Computed values

With DFT-LDA, we obtain for BiScSe$_{3}$ [P2$_{1}$/m] a formation enthalpy of -1.01 eV per atom.